DFT results

Formula  Symmetry  System  Functional  Remark  Result
hexagonal WC  P-6m2  vacancy-mediated migration of Ni, C-site substitutional–vacancy pair, vacancy also on the C site  optB86b-vdW on r2SCAN geometries  not checked against measurements  solute-vacancy binding energy (positive if they attract) 0.18 eV
SiH3N(CH3)2(ads) → SiH2N(CH3)2(ads) + H(ads) on NiSi(111) with mixed Ni/Si termination  -  -  rev-vdW-DF2  the saddle has no imaginary mode on a rigid slab; it probably has a faster way to split; the saddle is mainly another motion than the bond's breaking  Si-H distance in the transition state (breaking bond) 1.51 Å; net Bader charge on the adsorbate in the transition state -0.07 e; zero-point correction to the forward barrier -0.02 eV
gas-phase reaction cyclo[C(CH(CH3)2)CH2CH2C(CH3)CHCH] → cyclo[C(CH(CH3)2)CHCH2C(CH2)CHCH] + H2  -  -  r2SCAN-D4//PBE0-D3(BJ)  not checked against measurements  reaction enthalpy at 298 K 116.7 kJ/mol
amorphous InZnO_x (In/Zn = 1/5)  -  O atom (bonded to 1 In and 4 Zn; 2.87 Å from the defect) at interstitial H (charge +1; as a hydroxyl; nearest metals Zn at 2.4 Å, Zn at 2.4 Å, Zn at 2.4 Å, Zn at 2.5 Å and Zn at 2.5 Å)  LAK on r2SCAN geometries  such values missed their lab check; a learned potential made the glass  quadrupole coupling C_Q of ¹⁷O -2.05 MHz
anatase TiO2 co-doped with 1 Zn substituting for Ti and 2 interstitial H per 8 formula units  -  energetically preferred among sampled configurations, mechanically free, P1 structure  PBEsol  not checked against measurements  lowest zone-center optical phonon (26-atom cell, no LO-TO splitting) 77 cm-1; highest zone-center optical phonon (26-atom cell, no LO-TO splitting) 2910 cm-1
clean p(2×2)-reconstructed Si0.5Ge0.5(100) surface with asymmetric dimers  -  Ge2H6 adsorbed, surface cell area 1.22 nm²  HSE06-D3(BJ)//r2SCAN+rVV10  not checked against measurements; one random arrangement of the alloy  molecular adsorption energy (negative if bound) -0.90 eV
freestanding HfO2 membrane with (100) faces and 6 cation layers, derived from the polar oIII polymorph (Pca2_1)  -  bulk polarization along c, pristine surfaces  r2SCAN+rVV10  not checked against measurements  mean bond length of O bound to 2 cations (at the surface) 2.01 Å; mean Bader charge of O bound to 2 cations (at the surface) -1.27 e; mean bond length of O bound to 3 cations (at the surface) 2.07 Å; mean Bader charge of O bound to 3 cations (at the surface) -1.30 e; mean bond length of O bound to 4 cations (at the surface) 2.22 Å; mean Bader charge of O bound to 4 cations (at the surface) -1.34 e
AlI3* + ScI3* → AlI4* + ScI2* on Al3Sc(111) (Al/Sc termination)  -  -  rev-vdW-DF2  this method puts whole depositions too far uphill  reaction energy (each species adsorbed separately) 1.68 eV
Σ5 (430)/(100)[001] asymmetric tilt grain boundary in fluorite NiSi2  -  -  r2SCAN  -  shortest Ni-Ni distance 2.51 Å; shortest Ni-Si distance 2.24 Å; shortest Si-Si distance 2.38 Å
c-In2O3  -  interstitial N (N_i), charge 0, spin 1/2, about C1 symmetry, nucleus: In with 6 O at 2.07 to 2.30 Å, 2.99 Å from the atom with the most spin  DD-PBE0 on HSE06 geometries  -  quadrupole coupling eQVzz/h of ¹¹⁵In 186 MHz; net spin on the atom (in its Voronoi cell) -0.001 electrons
MoI4 adsorbate on Mo(321)  -  -  detailed balance with unit sticking on rev-vdW-DF2  this method missed its lab check on binding energies; some starts fell apart, so it may be short-lived  log10 of the desorption rate constant in s⁻¹ (200 °C) -54.2; log10 of the desorption rate constant in s⁻¹ (300 °C) -41.6; log10 of the desorption rate constant in s⁻¹ (400 °C) -32.7
dissociative electron attachment to gas-phase H2NCH2CH2NH2 yielding H⁻ and NH2CHCH2NH2  -  parent molecule: ethylenediamine  B2GP-PLYP-D3(BJ)//ωB97X-D3(BJ)  not checked against measurements  thermochemical threshold energy at 0 K 3.23 eV